Calculated properties

Q: What does HSEsol give for Zr₃CoAl₃Sn₂ (P6̄2m, #189)?
A: The mean density of states in a window of roughly ±0.2 eV centred on EF is 0.272 states/eV per atom, the spin polarisation of the electronic states near the Fermi level is -11.14 % and the maximum spin magnetic moment on a single atom is 1.425 Bohr magnetons.

Q: What does r²SCAN give for the (100) surface plane of Fe₂Pt₂Ni₃ (C2/m, #12) (12.2 Å film)?
A: The magnetic moment is 1.31 μ_B/atom.

Q: What does GGA-PBEsol give for a (110) slab of Ti₄RhAg (about 8 Å thick) (remark: doubtful: the cells may be in different spin or electronic states, so their differences needn't come from the stated change)?
A: The mean density of states in a window of roughly ±0.2 eV centred on EF is 1.265 states/eV per atom.

Task: estimate the r²SCAN result for InSbTe₂ (R3m, #160).
Answer: B0 22 GPa